Computed values

DFT-r2SCAN gives Y2Rh3Sb (P63/mmc) a minimum Rh–Sb interatomic distance of 2.67 Å and a minimum Y–Rh interatomic distance of 3.03 Å.
r²SCAN+rVV10 gives C2H2O4·2H2O (P21/c) a minimum H–O interatomic distance of 0.97 Å and a minimum C–O interatomic distance of 1.22 Å.